{"compound": "Ru3NiSi4", "space_group": "R3", "system": "on the lattice of Fe3NiSi4", "method": "GGA-PBEsol", "electronic density of states near the Fermi level (within about 0.2 eV) [states/eV per atom]": 0.589}